CaYLuO<sub>4</sub> [Cmc2<sub>1</sub>] by mBEEF (remark: doubtful: it includes the strain energy of another functional's geometry) -> formation energy per atom -3.63 eV per atom
Hf<sub>5</sub>TiN<sub>5</sub> [C2/m] by PBEsol -> formation energy per atom -1.72 eV per atom